Computed values

At the r²SCAN+rVV10 level, the ligand transfer F* + AlH(CH3)2 → H* + AlF(CH3)2, which hands H to a top In atom (originally bonded to 3 O and 3 F) on fluorinated (111) surface of cubic bixbyite In₂O₃, 3.4 F atoms/nm² (1.78 nm² slab cell) (remark: not checked against measurements) shows a ΔE_rxn (separated reactants → separated products) of -0.29 eV, a final-state energy before desorption, relative to the separated reactants of -1.74 eV and an energy to desorb the gaseous product of 1.45 eV.
At the r²SCAN on HSE06 geometries level, Mn at the La position in hexagonal La₂O₃ in P-3m1 (charge -1, spin 5/2, about C3v symmetry, nucleus: La with 7 O at 2.39 to 2.73 Å, 5.83 Å from the atom with the most spin, mean of 3 alike) (remark: hardly checked against measurements for such a metal; the isotropic part lacks core polarization) shows a ¹³⁹La isotropic hyperfine coupling constant of 0.52 MHz and a lanthanum-139 axial hyperfine parameter b (with A∥ = a + 2b) of 0.12 MHz.
According to r²SCAN, an In atom (with a share of the trapped electrons; neighbours O at 2.07, 2.14, 2.20, 2.28 and 2.43 Å; nearest metal In at 2.85 Å; 1.89 Å from the defect) at an O vacancy with one H 2.9 Å away (charge -1; as H on metal; the missing O was bonded to 3 In; the metals nearest to the vacant site are In at 1.9 Å, In at 1.9 Å, In at 2.0 Å, Zn at 2.9 Å and Ga at 3.5 Å) in amorphous InGaZnO4 (cooled at 3 K/ps) (remark: not checked against measurements; a learned potential made the glass; metals trap two of the electrons, and in HSE06 such forms are almost never as stable as charge +1; includes a lasting rearrangement of the glass; without the cell's charged background, about 0.2 eV higher per unit of positive charge; with the core hole its sign may differ) has an initial-state In 1s core-level binding energy shift relative to the In average in the defect-free film of 0.03 eV and an initial-state indium 1s core-electron binding energy minus that of the same atom without the defect of 0.42 eV.
At the HSE06-D3(BJ)//r²SCAN+rVV10 with a ωB97M-V cluster correction level, the etch step (*N)Si(OH)3 + H2O(g) → *NH + Si(OH)4(g) (H2O breaking the last Si-N back bond; once the site has reacted with 2 H2O) on β-Si₃N₄(0001) slab capped with 6.0 OH/nm² and 6.0 NH/nm² (A_cell = 1.50 nm²) (remark: not checked against measurements; the reference surface relaxed to a lower form; the surface is metastable, as it has a lower form) shows an adsorption energy E_ads before reaction (negative = exothermic) of -0.60 eV, a ΔE (separated reactants → separated products) of 0.00 eV, an adsorbed product complex energy with respect to the isolated reactants of -1.12 eV and an E_des of the gaseous product of 1.13 eV.
At the r²SCAN+rVV10//rev-vdW-DF2 level, the reaction cyclo[C(CH2)CHCHCHCH]* + O* → cyclo[C(CH)CHCHCHCH]* + OH* on Rh(100) (remark: the same calculation in rev-vdW-DF2 missed its lab check) shows a transition-state energy relative to the separately adsorbed reactants of 1.50 eV.
According to harmonic transition-state theory on r²SCAN+rVV10//rev-vdW-DF2, Si₃H₈* → SiH₃SiHSiH₃* + H* on Ni/Si-terminated NiSi(111) with 1.9 acac per nm² (1.54 nm² cell, acac: acetylacetonate) (remark: the same calculation in rev-vdW-DF2 missed its lab check on clean surfaces' barriers; any barrier to entering the layer is left out) has a decadic logarithm of the reactive sticking coefficient at 300 °C in the absence of blocking by the layer of -0.2.
According to optB88-vdW//rev-vdW-DF2, Si2H6 adsorbed on Si-terminated CoSi2(111) precovered with 4.0 (Cp) per nm² (1.49 nm² cell) (remark: the same calculation in rev-vdW-DF2 missed its lab check on clean surfaces; the layer has a lower arrangement that the search missed) has an E_ad (negative = bound) of -0.54 eV.
According to r²SCAN+rVV10 on rescaled rev-vdW-DF2 geometries, Pd in place of one Ru atom 0.3 Å below the Ru(10-11) surface (remark: the same calculation in rev-vdW-DF2 missed its lab check on pure metals) has an E_sub (Pd replacing Ru, solid Pd and Ru as references) of -0.33 eV and a segregation energy relative to the equivalent site 4.4 Å below the surface (negative if this site is favored) of -0.88 eV.
According to r²SCAN, C at the S position next to Re at the Mo position in 2H-MoS₂ in P6₃/mmc (2H polytype, at the measured lattice, charge 0, Cs symmetry, local vibrational mode: the highest of 3) has a ¹²C→¹³C isotope shift of the harmonic frequency for the defect's C atom of -22.0 cm-1.
According to r²SCAN, In on Si's site with added H near the interface of pseudomorphic Si0.75Ge0.25 on Si(001) (3.4 Å into the Si0.75Ge0.25 from interface 1) (remark: one site in one model; not checked against measurements) has a passivation reaction energy relative to H₂ molecules, with the Fermi level at Si₀.₇₅Ge₀.₂₅ midgap (negative if exothermic) of 0.59 eV.
According to HSE06 ΔSCF on r²SCAN+rVV10 geometries, a surface O atom (bonded to 2 Ti, and to Al of the adsorbate; level with the adsorbate-free surface's top heavy atom; one of 2 alike) beside the adsorbed product of the step AlMe3 → AlMe2* + Me* on clean rutile TiO₂(110) (0.87 nm⁻² coverage) (remark: its lab check passed, but had no case like this; the product may have lower forms) has an O 1s core-level binding energy (CLBE, from the surface's pre-adsorption vacuum level, aligned to one measured peak) of 535.90 eV and an O 1s CLS relative to the substrate component of -0.24 eV.
At the TASK level, an As vacancy in the interfacial region of pseudomorphic In₀.₅Al₀.₅As on In₀.₅Ga₀.₅As(001) (z = 5.1 Å into In₀.₅Al₀.₅As, with z = 0 at interface 1, site surrounded by 2 Al and 2 In nearest neighbours) (remark: one site in one model; one charge is only metastable; includes a wider rearrangement of the stack; the same calculation in HSE06 missed its lab check) shows a Fermi level position above the In₀.₅Ga₀.₅As VBM where the stable charge state changes between -1 and -2 of 1.39 eV.
According to binary-encounter-Bethe (BEB) theory on Hartree-Fock orbitals with an ωB97M-V threshold, gaseous MoCl4(thf)2 (name: tetrachlorobis(tetrahydrofuran)molybdenum) (remark: not checked against measurements; its ionization threshold is unsure) has a total electron ionization cross section at 50 eV of 36.4 Å², a total electron ionization cross section at 70 eV of 38.9 Å², a total electron ionization cross section at 100 eV of 38.0 Å², a total electron ionization cross section at 200 eV of 30.4 Å², a total electron ionization cross section at 500 eV of 17.9 Å² and a total electron ionization cross section at 1000 eV of 10.9 Å².
At the LAK on r²SCAN geometries level, a Ga atom (bonded to 5 O; 3.89 Å from the defect) at an O vacancy holding one H (charge -1; as H on metal; the missing O was bonded to 4 In; nearest metals In at 2.1 Å, In at 2.2 Å, In at 2.3 Å, In at 2.4 Å and Ga at 2.7 Å) in amorphous InGaO_x (In/Ga = 2/1) (remark: such values missed their lab check; a learned potential made the glass; it may ionize in a larger cell; metals trap two of the electrons, and in HSE06 such forms are almost never as stable as charge +1) shows a nuclear quadrupole coupling constant C_Q of ⁷¹Ga of -10.8 MHz.
At the r²SCAN level, Sc at the Ga position next to a N interstitial in hexagonal GaN (lowest-energy structure taken separately for each charge) (remark: not checked against measurements) shows an ε(+1/0) − E_v of 0.87 eV, a pressure coefficient of ε(+1/0) − E_V of -10 meV/GPa and a ∂(E_CBM − ε(+1/0))/∂P of 45 meV/GPa.
According to RPBE//rev-vdW-DF2, the reaction Al(CH3CH(CH2)CH3)(iPr-amd)* → Al(CH3CH(CH2)CH3)* + iPr-amd* on Al-terminated NiAl(100) (iPr-amd: N,N'-diisopropylacetamidinate) (remark: DFT didn't follow the whole path) has an activation barrier relative to the adsorbed reactant of 0.79 eV.
According to PBEsol on rescaled r²SCAN geometries, a free-standing 0.61 nm diameter [111] nanowire of HfN in Fm-3m (20 atoms per repeat, as Hf10N10) (remark: not checked against measurements; partly reconstructed from the ideal cut) has a per-atom excess energy E_exc vs. bulk (0 K) of 1.377 eV per atom and an energy relative to bulk, normalised to the nominal surface area (T = 0 K) of 2.97 J/m^2.
According to r²SCAN, a Zn atom (bonded to 5 O; 3.38 Å from the defect) at an O vacancy (charge +2; the missing O was bonded to 1 In, 2 Ga and 1 Zn; nearest metals In at 2.2 Å, Ga at 2.3 Å, Ga at 2.3 Å, Zn at 2.4 Å and Ga at 3.2 Å) in amorphous In-Ga-Zn-O (In:Ga:Zn = 1:2:1) (remark: such values missed their lab check; a learned potential made the glass; includes a lasting rearrangement of the glass) has a C_Q(⁶⁷Zn) of -7.5 MHz and an electric field gradient asymmetry parameter of 0.28.
At the binary-encounter-Bethe (BEB) theory on G0W0 levels//ωB97X-D3(BJ) level, gaseous CrH (name: chromium monohydride) (remark: not checked against measurements) shows a k_iz (Maxwellian, T_e = 2 eV) of 5.9e-16 m³/s, a k_iz (Maxwellian, T_e = 3 eV) of 3.2e-15 m³/s, a k_iz (Maxwellian, T_e = 5 eV) of 1.4e-14 m³/s and a k_iz (Maxwellian, T_e = 10 eV) of 5.4e-14 m³/s.
At the PBEsol at r²SCAN's lattice level, Na at the Zn position next to Si at the Zn position in wurtzite ZnO in P6₃mc (charge +1, C1 symmetry, local vibrational mode: the 2nd highest of 4) (remark: its lab check passed, but had no case like this) shows a harmonic wavenumber of 800 cm-1.
According to rev-vdW-DF2, W(s) formation from W(C₆H₆)₂(g) and 6 (CH₃)₂NNH₂(g) with 6 CH₃NCH₂(g), 6 HCN(g) and 6 CH₄(g) as by-products (remark: this method missed its lab check, putting depositions too far uphill) has a reaction energy from total electronic energies of 2.34 eV, a ΔG_rxn (200 °C, each gas at 1 bar) of -7.63 eV, a ΔG_rxn (300 °C, each gas at 1 bar) of -9.44 eV and a ΔG_rxn (400 °C, each gas at 1 bar) of -11.24 eV.
At the r²SCAN level, C on Ga's site with added H near the interface of Si3N4 on the polar faces of GaN (depth 3.7 Å in the GaN, Ga-polar (0001) face against Si₃N₄, interface 1) (remark: one site in one model; the passivant doesn't stay bonded at the defect; not checked against measurements) shows a passivation reaction energy relative to H₂ molecules, with the Fermi level at GaN midgap (negative if exothermic) of -1.04 eV.
At the optB86b-vdW level, a bilayer of GaSe-type Ga2SeTe (Te-Ga-Ga-Se from the bottom) on GaSe-type Ga2SeTe (Se-Ga-Ga-Te from the bottom) midway between AbbA BccB and AbbA CaaC stacking (sites lettered from the bottom, anions in capitals) (remark: not checked against measurements; sensitive to the choice of valence shells) shows a total energy minus that of the AbbA BccB stacking sequence of 17.86 meV per unit cell and a perpendicular distance between facing atomic planes of neighbouring layers of 3.597 angstrom.
At the r²SCAN with HSE06 band edges level, Ge at the Mg position in Zn₇MgSe₈ in F-43m (ordered phase of the alloy, optimal growth conditions for incorporation, chemical potentials of 0 eV (Ge) and -2.42 eV (Mg) relative to their elemental references) (remark: not checked against measurements) shows a defect formation energy of the +2 charge state for E_F at the valence band edge of -1.39 eV, a defect formation energy of the +1 charge state for E_F at the valence band edge of -0.23 eV, a defect formation energy of the 0 charge state for E_F at the valence band edge of 1.25 eV and a defect formation energy at mid-gap of 1.02 eV.